Calculations on a Zn atom (bonded to 5 O; to 4 O without the defect; 2.36 Å from the defect) at interstitial H (charge -1; as a hydroxyl; nearest metals Zn at 2.2 Å, Zn at 2.3 Å, Zn at 2.3 Å, Zn at 2.4 Å and Zn at 2.5 Å) in amorphous ternary oxide containing gallium and zinc in a mole ratio of 1 to 5 with HSE06 on r2SCAN geometries (remark: such values missed their lab check; a learned potential made the glass; it may ionize in a larger cell; metals trap two of the electrons, and in HSE06 such forms are almost never as stable as charge +1) yield a zinc-67 quadrupolar coupling C_Q of 17.1 MHz.